DFT results

Formula, Space group, Method, Density-of-states mass of conduction electrons [mₑ], Effective density of states for electrons at room temperature [per cm³], E_CB2 − E_CB1 [eV], Effective mass of holes [mₑ], "m*_DOS,h [mₑ]", Effective density of states at the valence band edge at room temperature [per cm³]
Rb3TlTe2O8, P-3m1, r²SCAN, 0.66, 1.3e+19, 1.46, 3.3, 7.8, 5.5e+20